Computed values

Compound & Symmetry & Method & Result \\
\hline
Ca3Y3Ir4Ge2Si4 & Amm2 & DFT-r2SCAN & D_calc 7.48 g/cm³; cohesive energy per atom 5.56 eV/atom; total DOS at the Fermi energy 0.282 per eV per atom \\
CaUB4C4 & P4/mnc & DFT-r2SCAN & D_calc 5.79 g/cm³; energy relative to competing phases 37 meV atom⁻¹; cohesive energy per atom 6.66 eV/atom; total DOS at the Fermi energy 0.11 per eV per atom \\